- CoNi5 (P4/mmm), +1% biaxial strain in the (001) plane: DFT (PBEsol) strain normal to the (001) plane -1.110 %
- L12 VPd3, (001) biaxial strain, ε = -1%: r2SCAN meta-GGA (remark: doubtful: the run may have ended in a false, metastable or unconverged electronic or spin state) strain normal to the (001) plane 1.394 %
- BaAl4 (I4/mmm), (001) biaxial strain, ε = +1.5%: r2SCAN meta-GGA strain normal to the (001) plane -0.864 %
- Co2Pt2Ni3Al7 (P4/mmm), (001) biaxial strain, ε = +1%: DFT (PBEsol) strain normal to the (001) plane -1.592 %